Simulation summary

When BaSr3HfTiO8 (Amm2) is calculated with r²SCAN, the total magnetic moment per atom is 0.00 μB per atom. When Ac3SbAsN (P21/c) is calculated with r2SCAN+rVV10, the total magnetic moment per atom is 0.00 μB per atom. When Ag3Sb (P63/mmc) is calculated with GGA-PBEsol, the total magnetic moment per atom is 0.00 μB per atom. When TbIrGa (Pnma) is calculated with r²SCAN (remark: 4f moments left out), the total magnetic moment per atom is 0.00 μB per atom. We ran r²SCAN on TiNi6Pt4ZnAl8 (P-6m2) and found that its total magnetic moment per atom is 0.00 μB per atom. When CaLaGaSiN4 (I-4) is calculated with HSE, the total magnetic moment per atom is 0.00 μB per atom. When Ba2PdO2Cl2 (I4/mmm) is calculated with r2SCAN+rVV10, the total magnetic moment per atom is 0.00 μB per atom. We ran HSE on Mg2Al2GeTe3 (P21) and found that its total magnetic moment per atom is 0.00 μB per atom. We ran r²SCAN on TiGe2O4 (P42/mbc) and found that its total magnetic moment per atom is 0.00 μB per atom. We ran r²SCAN on Pt2ZnAl2Si (P-4m2) and found that its total magnetic moment per atom is 0.00 μB per atom. We ran r²SCAN on ZrAsP (P4/nmm) and found that its total magnetic moment per atom is 0.00 μB per atom. We ran r²SCAN on ordered In1.0625Al0.9375O3 (P-1) and found that its total magnetic moment per atom is 0.00 μB per atom. When La2FeB10 (Pbam) is calculated with r²SCAN, the total magnetic moment per atom is 0.00 μB per atom. When Mg3Zn8GaTe12 (P1) is calculated with HSEsol, the total magnetic moment per atom is 0.00 μB per atom. When Ag8Hg3RhSn4Te8Se8 (C2) is calculated with r2SCAN+rVV10, the total magnetic moment per atom is 0.00 μB per atom. We ran r²SCAN on FeCoH (P2/m) (remark: the magnetic order is undecided) and found that its total magnetic moment per atom is 1.61 μB per atom. When Ni21Cd5In9Sb7 (P3) is calculated with r²SCAN, the total magnetic moment per atom is 0.00 μB per atom. We ran r2SCAN+rVV10 on NbReO6 (P21/m) and found that its total magnetic moment per atom is 0.00 μB per atom. When YMgReN4 (P4122) is calculated with HSEsol, the total magnetic moment per atom is 0.00 μB per atom. We ran r²SCAN on Y3Sc7O14 (Cm) and found that its total magnetic moment per atom is 0.00 μB per atom. When HgAl2SiSe4S2 (P-4) is calculated with r2SCAN+rVV10, the total magnetic moment per atom is 0.00 μB per atom. When CaMg(O2)2 (C2) is calculated with r²SCAN, the total magnetic moment per atom is 0.00 μB per atom. When RbGeON (Ima2) is calculated with HSE, the total magnetic moment per atom is 0.00 μB per atom. When K2Pb2O3 (I213) is calculated with r²SCAN, the total magnetic moment per atom is 0.00 μB per atom.